First-principles data

[r2SCAN+rVV10] Cd1 O3 Sb1 (R3, no. 146), neutral vacancy on the cadmium sublattice (V_Cd) (site 2 of 2), cell size N_atoms = 30 (remark: doubtful): net spin magnetic moment per cell = 0.250 Bohr magnetons, largest atomic spin magnetic moment = 0.040 Bohr magnetons
[GGA-PBEsol] B1 Ni1(010) surface (Pnma, no. 62), 8.9 Å thick layer: surface energy σ = 2.79 J m⁻²
[DFT-LDA] Ag2SnSb (P21/m), neutral H interstitial, 32-atom cell, from the pure elements (remark: doubtful: it includes the strain energy of another functional's geometry): formation energy E_f = 0.24 eV
[r²SCAN] ordered Ge3.5Si2.5C (R3m, no. 160), gallium at the germanium position (Ga_Ge) (site 7 of 7), on 1 of 21 sublattice sites: ΔE_sub = 0.22 eV
[TM] TiTaRuCo (Pmmm), W substituting for Ta, 1 in 8 (remark: doubtful: it includes the strain energy of another functional's geometry): ΔE_sub = 1.01 eV
[PBEsol+DMFT] Ag1 Cu2 P1 S4 (Pmn2_1, no. 31), cobalt at the silver position (Co_Ag), on 1 of 4 sublattice sites: maximum long-time d-shell magnetic moment in the paramagnetic phase = 1.864 Bohr magnetons, largest equal-time local magnetic moment of any d shell = 1.954 Bohr magnetons
[r²SCAN] Cu1 Ga3 P2 Se2 (P-4m2, no. 115): heat of formation = -0.54 eV atom⁻¹
[LDA (VWN)] ordered MgIn4.5Ga0.5 (P4/mmm, no. 123), tin at the indium position (Sn_In) (site 1 of 4), dopant: Sn, 11.1%: density of states within about 0.4 eV of the Fermi energy = 0.507 states/eV per atom